Zr4MoNi (F-43m) was studied in r2SCAN, where its V/N equals 19.9 A^3/atom.

Within r2SCAN, a neutral palladium vacancy defect (Vac_Pd) in Sc4PdPt2 (R-3m) (Pd-rich) is found to have a formation energy E_f of 1.92 eV.

Within the study of a defect (r2SCAN, against HSE06's band edges), antimony replacing phosphorus (Sb_P) in Cu2P7 (C2/m) is found to have an energy of formation of the defect with the Fermi energy at the gap centre, in the growth limit that favours it of 0.32 eV.

Within r2SCAN, LiAuAl (P-6m2) is found to have an incompressibility of 66 GPa.

the (210) HfVAs surface (Pnma) was studied in RPBE (remark: on (210), next to V), where its RPBE energy barrier for dissociative chemisorption of CH4(g) equals 0.811 eV and its CH4 dissociation TS energy (RPBE) equals 0.81 eV.

GeNb2O6 (Pnma) was studied in r2SCAN, where its V/N equals 13.7 A^3/atom.

the (001) Sc3Mg4Al surface (Immm) was studied in r2SCAN (remark: on the ScMg side of (001), with the saddle 0.28 eV below the gas), where its r2SCAN E_act for surface dissociation of H2 (gas-phase initial state) equals 0 eV.

Within r2SCAN+rVV10, the (100) surface of Sr3GeO (Pnma) is found to have a surface energy σ of 0.75 J/m².

Si2Se (Cmcm) was studied in r2SCAN+rVV10, where its mass density equals 3.27 g/cm3, its E_compound − E_competing phases equals 53 meV/atom, its atomisation energy per atom equals 4.31 eV atom⁻¹ and its electronic density of states at the Fermi level N(E_F) equals 0.01 per eV per atom.

Within r2SCAN, ScAg2Cd (Fm-3m) is found to have a calculated energy gap of 0.00 eV.

Within GW (G0W0 from HSE06), rock-salt CaPo (start: HSE06) is found to have a calculated energy gap of 2.90 eV.

Within r2SCAN, K2AsH (Cmcm) is found to have a mass density of 2.04 g/cm3, an E_compound − E_competing phases of -45 meV/atom and an atomisation energy per atom of 2.21 eV atom⁻¹.